Calculated properties

[transition-state theory on ωB97M-V//r2SCAN+rVV10] amorphous SiO2 surface with an OH density of 4.1 nm⁻², TiI4 adsorbed on a full inhibitor layer of (dimethylamino)trimethylsilane (bound by SiMe3(NMe2) + H* → SiC3H9* + C2H7N; 2.8 per nm²), less one molecule per cell,, 1.45 nm² supercell (remark: not checked against measurements; one patch of a glass that a learned potential made; the slab has a lower form; with estimated vibrations): common logarithm of k_des in s⁻¹ for the molecularly adsorbed species leaving intact at 250 °C = 12.3
[transition-state theory on HSE06-D3(BJ)//r2SCAN+rVV10] a-Al2O3 at 7.2 OH nm⁻² with surface-bound O-Co(CO)2* from the CpCo(CO)2 + O-H* ligand-exchange step with cyclopentadiene elimination, H2 adsorbed, 1.11 nm² supercell (remark: not checked against measurements; one patch of a glass that a learned potential made; the slab has a lower form): common logarithm of k_des in s⁻¹ for the molecularly adsorbed species leaving intact at 450 °C = 13.2
[transition-state theory on optB88-vdW//r2SCAN+rVV10] clean TiN(100), trimethylgallium adsorbed on a full inhibitor layer of butanethiol (bound by BuSH → C4H9S* + ½ H2; 5.6 per nm²), less one molecule per cell,, 1.78 nm² supercell (remark: not checked against measurements; the reference layer relaxed to a lower form; with estimated vibrations): common logarithm of k_des in s⁻¹ for the molecularly adsorbed species leaving intact at 150 °C = 11.0, common logarithm of k_des in s⁻¹ for the molecularly adsorbed species leaving intact at 250 °C = 12.0, common logarithm of k_des in s⁻¹ for the molecularly adsorbed species leaving intact at 350 °C = 12.7
[transition-state theory on r2SCAN+rVV10] bare Ru(0001), tricarbonyl(trimethylenemethane)ruthenium adsorbed on a full inhibitor layer of (dimethylamino)dimethyl(octyl)silane (bound by SiMe2(nOct)(NMe2) → SiC12H28N* + ½ H2; 1.9 per nm²), less one molecule per cell,, 1.57 nm² cell (remark: not checked against measurements; it binds more strongly between the inhibitors; the reference layer relaxed to a lower form; with estimated vibrations): common logarithm of k_des in s⁻¹ for the molecularly adsorbed species leaving intact at 150 °C = 12.9
[transition-state theory on optB88-vdW//r2SCAN+rVV10] chlorinated monoclinic HfO2(-111) surface with 2.3 terminal and 6.9 bridging Cl atoms per nm², tetrakis(dimethylamido)hafnium adsorbed, 1.31 nm² supercell (remark: not checked against measurements; includes the strain of a crowded layer): common logarithm of k_des in s⁻¹ for the molecularly adsorbed species leaving intact at 150 °C = 9.4, common logarithm of k_des in s⁻¹ for the molecularly adsorbed species leaving intact at 250 °C = 11.4, common logarithm of k_des in s⁻¹ for the molecularly adsorbed species leaving intact at 350 °C = 12.6
[transition-state theory on rev-vdW-DF2//r2SCAN+rVV10] β-Si3N4(0001) with 6.0 OH and 6.0 NH per nm², carrying the product of O-H* + Ru(cymene)(chd) → O-Ru(cymene)(chd·H)*, H2 adsorbed, 1.50 nm² supercell (remark: not checked against measurements; the slab has a lower form): common logarithm of k_des in s⁻¹ for the molecularly adsorbed species leaving intact at 450 °C = 13.1
[transition-state theory on optB88-vdW//r2SCAN+rVV10] Co(0001) (clean surface), bis(ethylcyclopentadienyl)ruthenium adsorbed on a full inhibitor layer of butylphosphonic acid (bound by BuPO3H2 → PC4H10O3* + ½ H2; 5.4 per nm²), 1.47 nm² supercell (remark: not checked against measurements; with estimated vibrations): common logarithm of k_des in s⁻¹ for the molecularly adsorbed species leaving intact at 150 °C = 11.6, common logarithm of k_des in s⁻¹ for the molecularly adsorbed species leaving intact at 250 °C = 12.9
[transition-state theory on optB88-vdW//r2SCAN+rVV10] bare Cu(111), HfCl4 adsorbed on a full inhibitor layer of thiophene (bound by thiophene → C4H3S* + ½ H2; 4.7 per nm²), less one molecule per cell,, 1.48 nm² cell (remark: not checked against measurements; the inhibitors move aside, over an unknown barrier; with estimated vibrations): common logarithm of k_des in s⁻¹ for the molecularly adsorbed species leaving intact at 150 °C = 12.5
[transition-state theory on rev-vdW-DF2//r2SCAN+rVV10] bare W(110), dimethylbis(methylcyclopentadienyl)hafnium adsorbed on a full inhibitor layer of acetylacetone (enol) (bound by Hacac → C5H7O2* + ½ H2; 2.7 per nm²), 1.48 nm² cell (remark: not checked against measurements; with estimated vibrations): common logarithm of k_des in s⁻¹ for the molecularly adsorbed species leaving intact at 150 °C = 12.7
[transition-state theory on r2SCAN+rVV10] wurtzite CoO(0001) with 5.7 bridging OH per nm² (a model of cobalt's native oxide), tetrakis(dimethylamido)hafnium adsorbed on a full inhibitor layer of ethanol (bound by EtOH + OH* → C2H5O* + H2O; 5.7 per nm²), less one molecule per cell,, 1.40 nm² cell (remark: not checked against measurements; with estimated vibrations): common logarithm of k_des in s⁻¹ for the molecularly adsorbed species leaving intact at 150 °C = 12.5
[transition-state theory on optB88-vdW//r2SCAN+rVV10] Mo(110) (clean surface), tris(tert-butoxy)(hydroxy)silane adsorbed on a full inhibitor layer of (dimethylamino)trimethylsilane (bound by SiMe3(NMe2) → SiC5H14N* + ½ H2; 2.0 per nm²), 1.54 nm² supercell (remark: not checked against measurements; with estimated vibrations): common logarithm of k_des in s⁻¹ for the molecularly adsorbed species leaving intact at 150 °C = 9.2, common logarithm of k_des in s⁻¹ for the molecularly adsorbed species leaving intact at 250 °C = 11.3, common logarithm of k_des in s⁻¹ for the molecularly adsorbed species leaving intact at 350 °C = 12.6
[transition-state theory on r2SCAN+rVV10] hydroxylated h-La2O3(0001) with 10.0 OH nm⁻², tetrakis(dimethylamido)hafnium adsorbed on a full inhibitor layer of butanethiol (bound by BuSH + OH* → C4H9S* + H2O; 5.8 per nm²), 1.20 nm² supercell (remark: not checked against measurements; the slab has a lower form; the surface has many forms, and lower ones may exist; with estimated vibrations): common logarithm of k_des in s⁻¹ for the molecularly adsorbed species leaving intact at 150 °C = 12.9
[transition-state theory on HSE06-D3(BJ)//r2SCAN+rVV10] Si(100)-(2×1), with one Cl on each dimer atom, methoxo(methyl)bis(methylcyclopentadienyl)hafnium adsorbed, 1.18 nm² cell (remark: not checked against measurements): common logarithm of k_des in s⁻¹ for the molecularly adsorbed species leaving intact at 150 °C = 11.5, common logarithm of k_des in s⁻¹ for the molecularly adsorbed species leaving intact at 250 °C = 12.8
[transition-state theory on optB88-vdW//r2SCAN+rVV10] bare NiAl(110), HfCl4 adsorbed on a full inhibitor layer of butanethiol (bound by BuSH → C4H9S* + ½ H2; 6.5 per nm²), 0.92 nm² cell (remark: not checked against measurements; with estimated vibrations): common logarithm of k_des in s⁻¹ for the molecularly adsorbed species leaving intact at 150 °C = 12.4
[transition-state theory on r2SCAN+rVV10] Pt(111) (clean surface), tetrakis(dimethylamido)hafnium adsorbed on a full inhibitor layer of butanal (bound by butanal → C4H7O* + ½ H2; 5.4 per nm²), 1.67 nm² supercell (remark: not checked against measurements; the reference layer relaxed to a lower form; with estimated vibrations): common logarithm of k_des in s⁻¹ for the molecularly adsorbed species leaving intact at 150 °C = 12.9
[transition-state theory on r2SCAN+rVV10] 4H-SiC(0001) with 1 ML of H (one atop each surface Si), methoxo(methyl)bis(methylcyclopentadienyl)hafnium adsorbed, 0.98 nm² supercell (remark: not checked against measurements; on the hexagonally stacked one of this polytype's two terraces): common logarithm of k_des in s⁻¹ for the molecularly adsorbed species leaving intact at 150 °C = 12.0
[transition-state theory on HSE06-D3(BJ)//r2SCAN+rVV10] a-Ta2O5 (4.7 OH/nm²) after the reaction O-H* + Mo(NtBu)2(NMe2)2 → O-Mo(NtBu)2(NMe2)* + HNMe2, H2 adsorbed, 1.27 nm² supercell (remark: not checked against measurements; one patch of a glass that a learned potential made; the reference surface relaxed to a lower form; the slab has a lower form): common logarithm of k_des in s⁻¹ for the molecularly adsorbed species leaving intact at 150 °C = 12.9, common logarithm of k_des in s⁻¹ for the molecularly adsorbed species leaving intact at 250 °C = 12.9, common logarithm of k_des in s⁻¹ for the molecularly adsorbed species leaving intact at 350 °C = 12.9, common logarithm of k_des in s⁻¹ for the molecularly adsorbed species leaving intact at 450 °C = 12.8
[transition-state theory on ωB97M-V//r2SCAN+rVV10] Si0.5Ge0.5(100)-(2×1) with the dangling bond of each dimer atom saturated by one H, (tert-butyl)phosphine adsorbed, 1.22 nm² supercell (remark: not checked against measurements; one random arrangement of the alloy): common logarithm of k_des in s⁻¹ for the molecularly adsorbed species leaving intact at 150 °C = 12.0, common logarithm of k_des in s⁻¹ for the molecularly adsorbed species leaving intact at 250 °C = 12.8